Simulation summary

crystal & symmetry & theory & result \\
\hline
Cs₂CO₃ & P6₃/mmc & r2SCAN shifted to the HSE06 gap & RI (long-wavelength limit) 1.60; clamped-ion dielectric permittivity ε(∞) 2.57; real refractive index (589 nm) 1.62; static electronic birefringence 0.093; optical anisotropy Δn (589 nm) 0.099; reciprocal dispersive power 57 \\
TlAlVF₆ & Imma & r2SCAN+U shifted to the HSE06 gap & RI (long-wavelength limit) 1.59; clamped-ion dielectric permittivity ε(∞) 2.54; real refractive index (589 nm) 1.62; static electronic birefringence 0.013; optical anisotropy Δn (589 nm) 0.019; direct-transition absorption onset at α = 1 × 10⁴ cm⁻¹ 2.75 eV \\
Cu₂WTe₄ & I4̄2m & r2SCAN+rVV10 shifted to the HSE06 gap & RI (long-wavelength limit) 3.39; clamped-ion dielectric permittivity ε(∞) 11.5; real refractive index (589 nm) 4.98; static electronic birefringence 0.088; optical anisotropy Δn (589 nm) 0.250; direct-transition absorption onset at α = 1 × 10⁴ cm⁻¹ 1.34 eV \\
TbZn2PN4 & I-42m & r2SCAN shifted to the HSE06 gap & RI (long-wavelength limit) 2.35; clamped-ion dielectric permittivity ε(∞) 5.52; real refractive index (589 nm) 2.42; static electronic birefringence 0.097; optical anisotropy Δn (589 nm) 0.105; reciprocal dispersive power 25 \\